Computed values

Formula & System & Theory & Remark & ¹⁷O quadrupole coupling C_Q (eQV_zz/h) [MHz] & Electric field gradient asymmetry parameter \\
\hline
a-InGaZnO$_{4}$ obtained at a quenching rate of 270 K ps⁻¹ & O atom (bonded to 1 In and 2 Ga; 3.81 Å from the defect) at interstitial H (charge -1; as a hydroxyl; nearest metals Ga at 2.3 Å, Ga at 2.8 Å, In at 3.3 Å, In at 3.3 Å and In at 3.6 Å) & r²SCAN & such values missed their lab check; a learned potential made the glass; metals trap two of the electrons, and in HSE06 such forms are almost never as stable as charge +1 & 5.36 & 0.63 \\